DFT results

transition-state theory on rev-vdW-DF2//r2SCAN+rVV10 (no better than guessing on published processes) gives the initial uptake of bis(cyclopentadienyl)cobalt after the inhibitor aniline (100 Pa; a layer with a one-molecule gap in each cell wherever it stays) on clean cobalt (0001) versus OH-terminated amorphous SiO₂ (4.1 OH/nm²) (precursor at 10 Pa) (remark: this method missed its lab check on sticking probabilities; first steps on ideal surfaces, not a film's selectivity; one patch of a glass that a learned potential made; the slab has a lower form; this approach missed its lab check on selectivity; uptake on Co(0001) is rough) a base-10 logarithm of the uptake rate on Co(0001) relative to SiO₂ at 150 °C of 11.5, a base-10 logarithm of the uptake rate on Co(0001) relative to SiO₂ at 250 °C of 9.1 and a base-10 logarithm of the uptake rate on Co(0001) relative to SiO₂ at 350 °C of 7.5.